## cubic MnNi3S4 (P-43m)
GAM results
remark: without LO-TO splitting
top optical phonon: 431 cm⁻¹

## trigonal YSc4GaN6 (P3m1)
r²SCAN results
volume: 11.6 Å³ per atom